* NiMn₃Cr₈S₁₆ (R3m): DFT (r2SCAN) per-atom electron population of the occupied Ni(3d) states 8.4, normalized first moment of the occupied Ni 3d projected density of states about the VBM -2.63 eV, per-atom electron population of the occupied Mn(3d) states 5.3, normalized first moment of the occupied Mn 3d projected density of states about the VBM -3.03 eV, per-atom electron population of the occupied Cr(3d) states 4.7, normalized first moment of the occupied Cr 3d projected density of states about the VBM -2.39 eV
* Pd₅AuSe₈ (F4̄3m): DFT (r2SCAN) per-atom electron population of the occupied Pd(4d) states 8.8, occupied Pd 4d band center relative to the Fermi level -3.71 eV, per-atom electron population of the occupied Au(5d) states 9.5, occupied Au 5d band center relative to the Fermi level -4.29 eV, per-atom electron population of the occupied Se(4p) states 4.3, occupied Se 4p band center relative to the Fermi level -3.83 eV
* Sc₃RhPdPtGa₃ (P6̄): DFT (r2SCAN) per-atom electron population of the occupied Pt(5d) states 8.9, occupied Pt 5d band center relative to the Fermi level -3.89 eV, per-atom electron population of the occupied Ga(4s) states 1.2, occupied Ga 4s band center relative to the Fermi level -6.69 eV, per-atom electron population of the occupied Ga(4p) states 2.4, occupied Ga 4p band center relative to the Fermi level -2.79 eV
* Ca₆NiN₅ (P6₃/mcm): DFT (r2SCAN) per-atom electron population of the occupied Ni(3d) states 8.3, normalized first moment of the occupied Ni 3d projected density of states about the VBM -2.82 eV, per-atom electron population of the occupied N(2p) states 4.7, normalized first moment of the occupied N 2p projected density of states about the VBM -1.91 eV
* C16H4F10N4 (P-1): r2SCAN+rVV10 per-atom electron population of the occupied C(2p) states 2.3, normalized first moment of the occupied C 2p projected density of states about the VBM -5.41 eV, per-atom electron population of the occupied H(1s) states 0.7, normalized first moment of the occupied H 1s projected density of states about the VBM -5.35 eV, per-atom electron population of the occupied N(2p) states 3.5, normalized first moment of the occupied N 2p projected density of states about the VBM -3.27 eV
* AcCr(PO₄)₂ (P3̄): r2SCAN+U per-atom electron population of the occupied Cr(3d) states 4.0, normalized first moment of the occupied Cr 3d projected density of states about the VBM -2.14 eV, per-atom electron population of the occupied Ac(6d) states 1.0, normalized first moment of the occupied Ac 6d projected density of states about the VBM -3.62 eV, per-atom electron population of the occupied Ac(5f) states 0.4, normalized first moment of the occupied Ac 5f projected density of states about the VBM -3.16 eV
* TlInGa2I8 (I-4m2): r2SCAN+rVV10 per-atom electron population of the occupied Tl(6s) states 2.0, normalized first moment of the occupied Tl 6s projected density of states about the VBM -4.10 eV, per-atom electron population of the occupied Tl(6p) states 1.0, per-atom electron population of the occupied In(5s) states 1.9, normalized first moment of the occupied In 5s projected density of states about the VBM -2.45 eV, per-atom electron population of the occupied In(5p) states 1.0
* Na₃Tl₃MnCl₈ (R3̄m): r2SCAN+U+rVV10 per-atom electron population of the occupied Tl(6s) states 1.9, normalized first moment of the occupied Tl 6s projected density of states about the VBM -3.19 eV, per-atom electron population of the occupied Tl(6p) states 0.8, per-atom electron population of the occupied Mn(3d) states 5.2, normalized first moment of the occupied Mn 3d projected density of states about the VBM -2.58 eV, per-atom electron population of the occupied Cl(3p) states 5.6
* FePdAu₂ (P4/mmm): DFT (r2SCAN) per-atom electron population of the occupied Fe(3d) states 6.5, occupied Fe 3d band center relative to the Fermi level -3.34 eV, per-atom electron population of the occupied Pd(4d) states 9.4, occupied Pd 4d band center relative to the Fermi level -2.29 eV, per-atom electron population of the occupied Au(5d) states 9.7, occupied Au 5d band center relative to the Fermi level -4.78 eV
* Ag₇Zn (Fm3̄m): DFT (r2SCAN) per-atom electron population of the occupied Ag(4d) states 9.9, occupied Ag 4d band center relative to the Fermi level -4.89 eV, per-atom electron population of the occupied Zn(3d) states 10, occupied Zn 3d band center relative to the Fermi level -7.62 eV
* BaCaAu₂Zn₂ (P3̄m1): DFT (r2SCAN) per-atom electron population of the occupied Ba(5p) states 6.0, occupied Ba 5p band center relative to the Fermi level -14.04 eV, per-atom electron population of the occupied Au(5d) states 9.8, occupied Au 5d band center relative to the Fermi level -4.74 eV, per-atom electron population of the occupied Zn(3d) states 10, occupied Zn 3d band center relative to the Fermi level -7.50 eV
* Cm(SO4)Cl (P21/c): DFT (r2SCAN) per-atom electron population of the occupied Cl(3p) states 5.4, normalized first moment of the occupied Cl 3p projected density of states about the VBM -1.49 eV, per-atom electron population of the occupied O(2p) states 4.8, normalized first moment of the occupied O 2p projected density of states about the VBM -3.22 eV
* Cs₃RbAu₂As₂ (Pm): r2SCAN+rVV10 per-atom electron population of the occupied As(4s) states 1.8, normalized first moment of the occupied As 4s projected density of states about the VBM -10.08 eV, per-atom electron population of the occupied As(4p) states 4.4, normalized first moment of the occupied As 4p projected density of states about the VBM -1.69 eV
* TiPd3 (P63/mmc): DFT (r2SCAN) per-atom electron population of the occupied Ti(3d) states 2.7, occupied Ti 3d band center relative to the Fermi level -2.68 eV, per-atom electron population of the occupied Pd(4d) states 9.3, occupied Pd 4d band center relative to the Fermi level -3.52 eV
* Cu₂AsTe₄ (P4̄2m): r2SCAN+rVV10 per-atom electron population of the occupied Cu(3d) states 9.7, occupied Cu 3d band center relative to the Fermi level -2.82 eV, per-atom electron population of the occupied As(4s) states 1.7, occupied As 4s band center relative to the Fermi level -11.90 eV, per-atom electron population of the occupied As(4p) states 3.1, occupied As 4p band center relative to the Fermi level -4.68 eV
* pyroxene-type BiGaO₃: DFT (r2SCAN) per-atom electron population of the occupied Bi(6s) states 1.7, normalized first moment of the occupied Bi 6s projected density of states about the VBM -8.24 eV, per-atom electron population of the occupied Bi(6p) states 1.3, normalized first moment of the occupied Bi 6p projected density of states about the VBM -3.73 eV, per-atom electron population of the occupied Ga(4s) states 0.5, normalized first moment of the occupied Ga 4s projected density of states about the VBM -5.93 eV
* In(NH₃)₃Cl₃ (P1̄): r2SCAN+rVV10 per-atom electron population of the occupied H(1s) states 0.4, normalized first moment of the occupied H 1s projected density of states about the VBM -6.03 eV, per-atom electron population of the occupied Cl(3p) states 5.6, normalized first moment of the occupied Cl 3p projected density of states about the VBM -0.85 eV
* La₃CuSiSe₇ (P6₃): r2SCAN+rVV10 per-atom electron population of the occupied La(5d) states 1.8, per-atom electron population of the occupied La(4f) states 0.2, normalized first moment of the occupied La 4f projected density of states about the VBM -1.39 eV, per-atom electron population of the occupied Cu(3d) states 9.7, normalized first moment of the occupied Cu 3d projected density of states about the VBM -1.57 eV, per-atom electron population of the occupied Si(3p) states 2.3
* Ca2Pd5Ge2 (P4/mmm): DFT (r2SCAN) per-atom electron population of the occupied Pd(4d) states 9.4, occupied Pd 4d band center relative to the Fermi level -3.02 eV, per-atom electron population of the occupied Ge(4s) states 1.4, occupied Ge 4s band center relative to the Fermi level -9.26 eV, per-atom electron population of the occupied Ge(4p) states 3.1, occupied Ge 4p band center relative to the Fermi level -3.51 eV
* CaRh₄As₂ (P4₂/mnm): DFT (r2SCAN) per-atom electron population of the occupied Rh(4d) states 8.3, occupied Rh 4d band center relative to the Fermi level -2.71 eV, per-atom electron population of the occupied As(4s) states 1.6, occupied As 4s band center relative to the Fermi level -12.43 eV, per-atom electron population of the occupied As(4p) states 3.6, occupied As 4p band center relative to the Fermi level -4.79 eV
* TlP3O9 (Cc): DFT (r2SCAN) per-atom electron population of the occupied O(2p) states 5.0, normalized first moment of the occupied O 2p projected density of states about the VBM -2.81 eV
* Lu6WO12 (R-3): DFT (r2SCAN) per-atom electron population of the occupied Lu(5d) states 1.2, normalized first moment of the occupied Lu 5d projected density of states about the VBM -2.83 eV, per-atom electron population of the occupied Lu(4f) states 14, normalized first moment of the occupied Lu 4f projected density of states about the VBM -1.74 eV, per-atom electron population of the occupied W(5d) states 3.0, normalized first moment of the occupied W 5d projected density of states about the VBM -4.85 eV
* thorium nitride bromide (ThNBr) (P4/nmm): r2SCAN+rVV10 per-atom electron population of the occupied Br(4p) states 5.3, normalized first moment of the occupied Br 4p projected density of states about the VBM -2.88 eV
* LuTi₂Ga₄ (I4/mmm): DFT (r2SCAN) per-atom electron population of the occupied Lu(5d) states 2.3, occupied Lu 5d band center relative to the Fermi level -2.48 eV, per-atom electron population of the occupied Lu(4f) states 14, occupied Lu 4f band center relative to the Fermi level -4.87 eV, per-atom electron population of the occupied Ti(3d) states 2.9, occupied Ti 3d band center relative to the Fermi level -1.56 eV
* CsKZnCl4 (P21/m): r2SCAN+rVV10 per-atom electron population of the occupied Cl(3p) states 5.7, normalized first moment of the occupied Cl 3p projected density of states about the VBM -1.18 eV
* Y₈InS₄ (I4/m): r2SCAN+rVV10 per-atom electron population of the occupied S(3p) states 4.6, occupied S 3p band center relative to the Fermi level -5.04 eV
* MgRhAg (P3m1): DFT (r2SCAN) per-atom electron population of the occupied Rh(4d) states 8.9, occupied Rh 4d band center relative to the Fermi level -1.49 eV, per-atom electron population of the occupied Ag(4d) states 9.8, occupied Ag 4d band center relative to the Fermi level -4.84 eV
* Pd₂AgAs (P4/mmm): DFT (r2SCAN) per-atom electron population of the occupied As(4p) states 3.3, occupied As 4p band center relative to the Fermi level -4.59 eV
* ScRh₄Sn₆ (I4̄2m): DFT (r2SCAN) per-atom electron population of the occupied Sc(3d) states 1.6, occupied Sc 3d band center relative to the Fermi level -2.12 eV, per-atom electron population of the occupied Rh(4d) states 8.5, occupied Rh 4d band center relative to the Fermi level -3.08 eV, per-atom electron population of the occupied Sn(5s) states 1.4, occupied Sn 5s band center relative to the Fermi level -8.00 eV
* Sc₃GaO (Pm3̄m): DFT (r2SCAN) per-atom electron population of the occupied O(2p) states 4.9, occupied O 2p band center relative to the Fermi level -7.37 eV
* CoTiTeO₆ (P3̄1c): r2SCAN+U per-atom electron population of the occupied Co(3d) states 7.1, normalized first moment of the occupied Co 3d projected density of states about the VBM -2.23 eV, per-atom electron population of the occupied Ti(3d) states 1.8, normalized first moment of the occupied Ti 3d projected density of states about the VBM -3.34 eV, per-atom electron population of the occupied Te(5s) states 0.7, normalized first moment of the occupied Te 5s projected density of states about the VBM -9.51 eV
* C₁₆H₁₂Cl₂CuN₂O₆ (P1̄): r2SCAN+rVV10 per-atom electron population of the occupied N(2p) states 3.5, normalized first moment of the occupied N 2p projected density of states about the VBM -5.39 eV, per-atom electron population of the occupied H(1s) states 0.6, normalized first moment of the occupied H 1s projected density of states about the VBM -6.54 eV, per-atom electron population of the occupied Cu(3d) states 9.3, normalized first moment of the occupied Cu 3d projected density of states about the VBM -2.32 eV